Task: estimate the DFT-r2SCAN result for the fcc Cu Σ13 (320)[001] symmetric tilt grain boundary containing C (solute at the most compressed Cu site of the GB, 1 atom per 0.69 nm²) (remark: this method missed its lab check).
Answer: solute binding energy relative to an interstitial site in bulk Cu, negative if bound -0.57 eV